compound & symmetry & case & method & remark & result \\
\hline
(010)-oriented Cs$_{2}$PdS$_{2}$ surface & Immm, #71 & 14.7 Å thick film & PBEsol & - & valence band maximum below the vacuum level 3.7 eV \\
(11$\bar{2}$0)-oriented Co$_{4}$PtNi$_{2}$ surface & R3m, #160 & 3.8 Å thick film & EV93 & - & density of states N(E) averaged over approximately E$_{F}$ ± 0.2 eV 1.226 states/eV per atom; spin polarization P close to the Fermi level -70.99 %; highest spin moment of any atom 2.031 μ_B \\
(110)-oriented InGeI$_{3}$ surface & Cmcm, #63 & 16.5 Å thick film & HSE06 & doubtful: the cells may differ in a second way, such as a distortion that only some of them made, so their differences needn't come from the stated change & electron affinity χ 3.5 eV \\
NbV3O10 & Pm & - & SOGGA & - & conduction-band effective mass 2.81 m_0 \\
PtSSe & P-3m1 & sheet, 2 layers & r2SCAN+D3(BJ) & doubtful & valence band maximum below the vacuum level 6.2 eV \\
TaCo2Ni & - & (0001) film, about 12 Å thick (on the ordered crystal's own axes) & HSE06 & doubtful & work function φ 4.7 eV \\
Ti4TaRu & C2/m & (110) surface, 11.6 Å film & optB88-vdW & doubtful: it includes the strain energy of another functional's geometry & γ$_{surf}$ 2.4 J m⁻² \\
(100)-oriented TaPd$_{2}$ surface & Immm, #71 & 7.1 Å thick film & r2SCAN+SOC & - & work function φ 4.5 eV \\
ThNF & R-3m & Ta substituting for Th, 1 in 8 & AM05 & - & total spin magnetic moment of the cell 0.999 μ_B; highest spin moment of any atom 0.084 μ_B \\
Ca$_{2}$AgTeO$_{6}$ & P1, #1 & neutral vacancy on the O sublattice (V$_{\mathrm{O}}$) (site 2 of 6), 30-atom supercell & r2SCAN & - & density of states N(E) averaged over approximately E$_{F}$ ± 0.4 eV 0.145 states/eV per atom \\
O3-NaCoO2 & R-3m & (11-20) surface, 8.7 Å film & r2SCAN & doubtful: the run may have ended in a false, metastable or unconverged electronic or spin state & ⟨d$_{NN}$⟩ 1.995 Å; vertical distance between the film's topmost and bottommost nuclei 7.929 Å; separation of the closest pair of atoms 1.788 Å \\
CdBi$_{2}$ & I4$_{1}$22, #98 & In substitutional on Cd (In$_{\mathrm{Cd}}$), sublattice concentration 1/8 & HSE06 & - & substitution energy E$_{sub}$ 0.0 eV \\
Hf$_{2}$NiAsP & P6$_{3}$/mmc, #194 & - & HISS & - & density of states N(E) averaged over approximately E$_{F}$ ± 0.2 eV 0.158 states/eV per atom \\
(100)-oriented In$_{5}$As$_{2}$Sb$_{3}$ surface & C2/m, #12 & 11.9 Å thick film & PBEsol & doubtful: the cells may differ in a second way, such as a distortion that only some of them made, so their differences needn't come from the stated change & density of states N(E) averaged over approximately E$_{F}$ ± 0.2 eV 0.357 states/eV per atom \\
Ca$_{3}$Cu$_{2}$Zn$_{2}$P$_{4}$ & P$\bar{3}$m1, #164 & Ge substitutional on P (Ge$_{\mathrm{P}}$) (3-fold site), sublattice concentration 1/12 & r2SCAN & - & substitution energy E$_{sub}$ 1.5 eV \\
C15 NbCr$_{2}$ & Fd$\bar{3}$m, #227 & Ir substitutional on Nb (Ir$_{\mathrm{Nb}}$), sublattice concentration 1/8 & r2SCAN+SOC & - & density of states N(E) averaged over approximately E$_{F}$ ± 0.4 eV 1.017 states/eV per atom \\